formula  system  method  result
HfO$_{2}$ in the orthorhombic Pbcn structure with 6.25% Y and 6.25% Nb substitution on the cation sublattice  clamped to the polar phase's (001) plane at 0% biaxial strain, in its own lowest orientation, one quasi-random Hf28Y2Nb2O64 cell  r2SCAN+rVV10  mean Bader charge of Y 2.27 e; mean Bader charge of Hf 2.74 e; mean Bader charge of Nb 2.90 e; mean Bader charge of O -1.36 e
tetragonal (P42/nmc) Hf$_{0.25}$Zr$_{0.75}$O$_{2}$:Y with Y at a cation-site fraction of 12.5% and compensating V_O at an O-site fraction of 3.12%  stress-free, one quasi-random Zr21Hf7Y4O62 cell  r2SCAN+rVV10  mean Bader charge of Y 2.27 e
tetragonal (P42/nmc) ZrO$_{2}$:Y with Y at a cation-site fraction of 12.5% and compensating V_O at an O-site fraction of 3.12%  clamped to the polar phase's (001) plane at -2% biaxial strain, in its own lowest orientation, one quasi-random Zr28Y4O62 cell  r2SCAN+rVV10  mean Bader charge of Y 2.26 e; mean Bader charge of Zr 2.69 e; mean Bader charge of O -1.36 e